Simulation summary

compound	symmetry	case	method	result	observed
HgZn3S4	Pm	(010) in-plane biaxial strain of +3%, no out-of-plane cell relaxation	PET-OMAD-S (machine-learned potential)	lowest optical phonon frequency at Γ (imaginary shown as negative) 36.84 cm-1	-
Hf3NiSi4	Pm	-	PET-OMat-S (machine-learned potential)	lowest optical phonon frequency at Γ (imaginary shown as negative) 88.09 cm-1	-
fluorite-type PtAl2	Fm-3m	-	PET-MAD-S 1.6 (machine-learned potential)	lowest optical phonon frequency at Γ (imaginary shown as negative) 231.7 cm-1	-
CsLaBi2O7	P4/mmm	-	SevenNet-l3i5 (machine-learned potential)	lowest optical phonon frequency at Γ (imaginary shown as negative) 33.12 cm-1	-
orthorhombic barium bromide	-	-	PBEsol	lowest optical phonon frequency at Γ (imaginary shown as negative) 28.09 cm-1; direction-averaged optical dielectric constant 3.853; long-wavelength refractive index n_∞ averaged over polarisation directions 1.963	refractive index 1.75 (at 589 nm, 298 K)
PtNiSi	F-43m	-	LDA	lowest optical phonon frequency at Γ (imaginary shown as negative) 195.8 cm-1	-
TiAl	P-6m2	+3% biaxial strain in the (0001) plane	PET-OMat-S (machine-learned potential)	lowest optical phonon frequency at Γ (imaginary shown as negative) 173.8 cm-1	-
Si2GeSn	P-4m2	ε_biax = -0.5% in the (110) plane	GFN1-xTB (tight binding)	lowest optical phonon frequency at Γ (imaginary shown as negative) 34.66 cm-1	-